We ran one-shot HSE06 on r2SCAN+rVV10 orbitals and geometries on a substrate-free HfO2 film 6 cation layers thick, cut parallel to the (111) plane of the monoclinic P21/c crystal (bare, doped with 1 La for Hf and 1 interstitial H per 49 Å² cell, dopants in the second cation layer) (remark: not checked against measurements) and found that its doping reaction energy (reactants: H2O and hexagonal La2O3, by-product: monoclinic HfO2) is -0.056 eV per La.